Calculated properties

compound & space group & theory & result \\
\hline
LaMn$_2$GeSi & No. 107 & r2SCAN meta-GGA & theoretical bandgap energy 0.00 eV \\
AuUTe & No. 129 & GGA-PBE & net magnetization 0.95 μB per atom \\